Computed values

formula, space group, system, method, remark, specific surface energy [J/m2]
(10-10) ScHf5 surface, P-62m, -, DFT-r2SCAN, -, 1.82
(0 2 1) B4C surface, Cm, -, DFT-r2SCAN, may be polar, 3.40
pilsenite (Bi4Te3), R-3m, (10-17) surface, r2SCAN+D4, -, 0.39
InPF6, R-3, (01-12) surface, r2SCAN+rVV10, -, 0.19